## CsSnCl3 (Pnma)
DFT (PBEsol) results
K0: 17 GPa

## Cs2Na2Mg4AsP3 (I4mm)
r2SCAN meta-GGA results
ε(0): 12

## HgPtCl6 (C2/m)
vdW-DF results
K0: 21 GPa

## Li2HgSiSe4 (I-42m)
DFT (PBEsol) results
second-order elastic constant C33: 43.90 GPa
second-order elastic constant C44: 13.86 GPa
Poisson's ratio from the Hill-averaged bulk and shear moduli: 0.333
longitudinal sound speed in the polycrystalline material: 3.380 km/s
polycrystalline shear wave velocity: 1.691 km/s
Debye temperature from elastic constants: 197.2 K

## SrZrAs2O8 (C2/m), at 12 GPa
BEEF-vdW results
cell volume per atom: 13 Å3/atom

## BaPb2O3 (C2/c)
MACE-MPA-0 (machine-learned potential) results
ΔEf: -1.8 eV atom⁻¹

## TaVPt6 (Cmmm), +0.8% biaxial strain in the (001) plane
DFT (PBEsol) results
average DOS within approximately ±0.2 eV of the Fermi level: 0.620 states/eV per atom
spin polarization near the Fermi level: 18.35 %
highest spin magnetic moment among all atomic sites: 0.715 Bohr magnetons
E_strain: 3.190 meV atom⁻¹
half-trace of the in-plane stress tensor (compression negative): 4.192 GPa

## Zn2TiO4 (Fd-3m)
RS-DDH results
theoretical minimum direct energy gap: 5.739 eV
measured: optical gap = 3.44 eV (cubic inverse spinel, direct Tauc plot, phase assigned within multiphase powder, diffuse reflectance Tauc plot)

## BaCu2P4 (I4/mmm)
DFT (PBEsol) results
cell volume per atom: 18 Å3/atom

## Ir2InGa (P4/mmm)
HSE06 hybrid DFT results
cell volume per atom: 15 Å3/atom

## CuAlBr4 (I-4)
SOGGA results
remark: doubtful
reciprocal of the direction-averaged inverse hole effective mass: 3.106 m_e

## MgZnCdSe3 (P21)
DFT-LDA results
reciprocal of the direction-averaged inverse hole effective mass: 0.349 m_e